First-principles data

At the scalar-relativistic r²SCAN level, the Zn + As system (two neutral atoms in free space) (lowest electronic state found, head-on collision, by centre-of-mass energy) (remark: not checked against measurements) shows a distance of closest approach (at 1000 eV) of 0.575 Å and a distance of closest approach (at 3000 eV) of 0.4003 Å.
According to scalar-relativistic LDA, an isolated pair of neutral As and Pt atoms (lowest electronic state found, head-on collision, by centre-of-mass energy) (remark: not checked against measurements) has a distance of closest approach (at 300 eV) of 0.915 Å, a distance of closest approach (at 1000 eV) of 0.679 Å and a distance of closest approach (at 3000 eV) of 0.502 Å.
At the scalar-relativistic MP2 level, an isolated pair of neutral Li and Ir atoms (lowest electronic state found, head-on collision, by centre-of-mass energy) (remark: not checked against measurements; lacks spin-orbit coupling, which matters here) shows a distance of closest approach (at 1 eV) of 1.546 Å, a distance of closest approach (at 3 eV) of 1.416 Å, a distance of closest approach (at 10 eV) of 1.181 Å, a distance of closest approach (at 30 eV) of 0.965 Å and a distance of closest approach (at 100 eV) of 0.733 Å.
According to scalar-relativistic PBE0, the Co + W system (two neutral atoms in free space) (lowest electronic state found, head-on collision, by centre-of-mass energy) (remark: not checked against measurements; lacks spin-orbit coupling, which matters here) has a distance of closest approach (at 1 eV) of 1.735 Å, a distance of closest approach (at 3 eV) of 1.615 Å, a distance of closest approach (at 10 eV) of 1.446 Å, a distance of closest approach (at 30 eV) of 1.265 Å and a distance of closest approach (at 100 eV) of 1.048 Å.